First-principles data

ordered Cd0.5Zn0.5S (P3m1, no. 156), ε_biax = +4.5% in the (0001) plane | GLLB-SC | directionally averaged hole effective mass (harmonic mean) 0.618 mₑ
MgSn3O4 (P4mm, no. 99), at p = 1.5 GPa | SCAN | directionally averaged hole effective mass (harmonic mean) 1.021 mₑ
Ag2CdSiSe4 (I-4, no. 82) | PBE+D3(BJ) | directionally averaged hole effective mass (harmonic mean) 0.811 mₑ
Pb2BiNbO6 (Pmm2, no. 25) | rVV10 (remark: doubtful) | directionally averaged hole effective mass (harmonic mean) 1.489 mₑ
Ga4Al2SbPAs4 (C2, no. 5), ε_biax = -1% in the (001) plane | DFT-LDA | directionally averaged hole effective mass (harmonic mean) 0.112 mₑ
Ga3AlP4 (P3m1), +1% uniaxial strain along [0001] | rSCAN | directionally averaged hole effective mass (harmonic mean) 0.302 mₑ | elastic strain energy 1.124 meV/atom | uniaxial stress (+ tensile, − compressive) 1.814 GPa
Sc2AlN3 (Immm, no. 71), ε_biax = +1% in the (001) plane | optB88-vdW | directionally averaged hole effective mass (harmonic mean) 0.417 mₑ
ordered W0.5Mo0.5Se2, 2D form, εxx = +2.25%, other strain components zero, x ∥ shortest lattice vector | GFN1-xTB (tight binding) | directionally averaged hole effective mass (harmonic mean) 0.950 mₑ | elastic strain energy 4.418 meV/atom | σ2D (uniaxial, tensile positive) 1.915 N/m